Calculations on MgFe5O9 [P-1] with r2SCAN+U yield a bulk modulus K of 193 GPa.

With r2SCAN+rVV10, we obtain for PdAlTe2 [P-3m1] an exfoliation energy of 15.8 meV Å⁻².

With r2SCAN+rVV10, we obtain for NaCu3S2 [Fd-3m] a net magnetization of 0.00 Bohr magnetons per atom.

Calculations on Ca4WO7 [P21] with HSE06 yield an E_form of -2.84 eV/atom.

Calculations on LiVO3 [Pca21] with r2SCAN+U yield an average volume per atom of 11.7 Å3/atom.

Calculations on SmRuGe [Pnma] with r²SCAN yield a shear modulus of elasticity of 51 GPa and an elastic modulus (E) of 134 GPa.

With r²SCAN, we obtain for Zr2WRu5B2 (111) [P4/mbm] a surface energy per unit area of 3.08 J m-2.

Calculations on In2ONF [Ibca] with HSE06 yield a calculated E_g^dir of 1.57 eV and a bandgap calculated with spin–orbit coupling (SOC) of 1.57 eV.

With HSE06, we obtain for GaCrV3MoO9 [P321] (remark: the magnetic order is undecided) a net magnetization of 0.00 Bohr magnetons per atom.

Calculations on the (110) surface of Zr5Pt2In4 [Pbam] with r²SCAN yield a surface energy per unit area of 1.59 J m-2.

With HSEsol, we obtain for Na3Y7Ge2S8 [P1] an average volume per atom of 22.3 Å3/atom.

Calculations on Pd15B2 [P3] with r²SCAN (remark: the magnetic order is undecided) yield a maximum atomic magnetic moment μ_max of 0.32 μ_B, a magnetisation μ_0M of 0.09 T, a Fermi-level spin polarization magnitude of 53 % and an energetic preference for ferromagnetism over the lowest-lying alternative ordering of 0.0 meV per magnetic atom.